a free-standing (100) film of 6 cation layers cut from polar orthorhombic (Pca21) ZrO2, polar axis c, with 1 HCl taken up on each face per 26 Å² cell by HSE06 on r²SCAN+rVV10 geometries (remark: not checked against measurements; sensitive to the arrangement of H; the k-mesh can miss a band edge) -> electron affinity E_vac − E_C (bulk E_C, avg. of both faces) 3.69 eV
slab model of the orthorhombic Pca21 HfO₂ (101) surface (free-standing, 8 cation layers), polar axis [001], (1×2) surface cell of 73 Å² with 3 × (OH⁻ adsorbed on the P+ surface, H⁺ on the P− surface) by r²SCAN+rVV10 (remark: not checked against measurements; sensitive to the arrangement of H; the k-mesh can miss a band edge) -> electron affinity (EA) based on the bulk conduction band edge, on the face with positive polarisation charge 1.71 eV, bulk-referenced electron affinity (negative polarization face) 0.88 eV
slab model of the orthorhombic Pca21 Hf₀.₅Zr₀.₅O₂ (001) surface (free-standing, 6 cation layers), P_s along c, interleaved Hf and Zr atomic layers, H⁺(ads) on the negative surface and NH₂⁻(ads) on the positive, 1 each per 26 Å² cell by one-shot HSE06 on r²SCAN+rVV10 orbitals and geometries (remark: not checked against measurements; sensitive to the arrangement of H; the k-mesh can miss a band edge) -> electron affinity (EA) based on the bulk conduction band edge, on the face with positive polarisation charge 0.45 eV, bulk-referenced electron affinity (negative polarization face) 1.68 eV